DFT results

According to DFT (PBEsol), the (010) surface of P2Te3 (space group Pnma) (3.8 Å film) has an E_vac − E_CBM of 3.9 eV.
According to PBE0@PBE, SnHfS4 (010) (space group Pc) (t_film = 12.6 Å) has a calculated Eg of 2.1 eV.
At the DFT (PBEsol) level, N_i^0 in ordered Sc0.5Ga0.25Al0.25N (space group P3m1) (32-site supercell, all Δμ = 0 relative to the elemental phases) shows a defect formation enthalpy ΔHf of 2.5 eV.
According to DFT-LDA, the (11-20) surface of WMoN (space group R3m) (5.7 Å film) has a calculated Eg of 0.0 eV.
According to DFT (PBE), ordered Sc0.25In0.25Ga0.5BN2 (space group C2) has a conduction-band effective mass of 0.52 m_0.
According to PET-OMat-S (machine-learned potential), ordered SiSe0.5S1.5 (space group C2) has a bulk modulus of 22 GPa.
According to HSEsol, ordered Si0.5Ge0.5O2 (100) (space group P21) (t_film = 4.4 Å) has a calculated direct band gap of 6.248 eV.
According to DFT (PBE), pyrite FeS2 (001) (t_film = 7.9 Å) (remark: doubtful: it includes the strain energy of another functional's geometry) has a surface energy per unit area of 1.1 J m⁻².
According to r2SCAN meta-GGA, eta-Sn4Au (001) (space group Ccce) (t_film = 13.0 Å) has a surface energy per unit area of 0.5 J m⁻².
At the r2SCAN meta-GGA level, Na2NBr (space group P-6m2) shows a lattice parameter a of 3.970 Å and a cell length c of 11.96 Å.
At the r2SCAN meta-GGA level, BaGa2Au3 (space group P-3m1) shows an average volume per atom of 22 Å³ per atom.
At the DFT (PBE) level, a neutral Sb-on-Te antisite (next to 1 Bi and 2 In) in a sheet of Bi2InSbTe6 (20-atom cell) shows an out-of-plane distance between the outermost atoms of 7.684 Å, an average outward movement of the atoms coordinating the defect site of 0.067 Å and a largest displacement magnitude among host-lattice atoms of 0.461 Å.